Simulation summary

At the r2SCAN+D4 level, HgMgZnS3 (Cm) shows a volume of 22.4 Å³/atom.
At the r2SCAN+D3(BJ) level, 3R-molybdenum diselenide (+1% uniaxial deformation along [11̄00]) shows a volume of 20.6 Å³/atom.